Calculated properties

We ran ωB97M-V/SMD//B3LYP-D4 on the first TS of acid hydrolysis of the In–As bond of InCl2(H2O)–AsH2 (InAs cluster model) with H3O⁺ in aqueous solution (3 further explicit waters, etchant at 1 mol/L, hydrolysis; at this point: 2 H transfers) and found that its Wiberg bond index (WBI) for the In-As bond to the departing group is 0.79, its intrinsic atomic orbital partial charge on the central indium atom is 1.13 e and its net atomic charge of the leaving As from IAO population analysis is 0.12 e.